First-principles data

compound & symmetry & case & theory & remark & result & experiment \\
\hline
Mg2In3GaO8 & R-3m & Pb substituting for In, 1 in 12 & HSE06 hybrid DFT & - & calculated widest band gap in the vicinity of the Fermi level 2.017 eV; calculated energy separation between the highest filled and lowest empty states 0.611 eV; total magnetization of the cell 1 μB; largest local spin magnetic moment μ_spin 0.203 μB & - \\
Cs2CaF4 & I4/mmm & - & GGA-PBEsol & - & calculated widest band gap in the vicinity of the Fermi level 6.244 eV; calculated energy separation between the highest filled and lowest empty states 6.244 eV & - \\
BaMoO4 & C2/c & Ir substituting for Mo, 1 in 4 & HSE06 hybrid DFT & doubtful & calculated widest band gap in the vicinity of the Fermi level 1.918 eV & undoped BaMoO4 (scheelite, I41/a): optical gap = 4.3 eV (powder, solid-state synthesis at 900 C, crystallite size 154 nm, UV-Vis absorption) \\
Cd5Hg3Te8 & #81 & - & TASK & - & calculated widest band gap in the vicinity of the Fermi level 0.976 eV; calculated energy separation between the highest filled and lowest empty states 0.976 eV & - \\